Calculated properties

Calculations on a film of tetragonal MgSiAs2(110) on tetragonal AgAlSe2(110), coincidence cell 2 with r2SCAN+rVV10 yield a work of separation of 0.78 J/m², a shortest distance across of 2.36 Å and an interface dipole of -0.15 eV. Calculations on wurtzite-type GaN(10−10) with an Ir(111) overlayer with r2SCAN+rVV10 (remark: this method failed its lab check) yield a work of separation of 2.32 J/m², a work of adhesion (at most twice the metal's surface energy) of 2.32 J/m² and a contact angle of 102 degrees. Calculations on a film of tetragonal SrCu2O2(100) on tetragonal Sr3SiO5(110) with r2SCAN+rVV10 yield a work of separation of 1.15 J/m², a shortest distance across of 2.32 Å and an interface dipole of 0.68 eV. With r2SCAN+rVV10, we obtain for R-3m PdCoO2(0001) on P-3m1 CaCd2P2(0001) (remark: this method failed a lab check: work of separation) a work of separation of 2.58 J/m².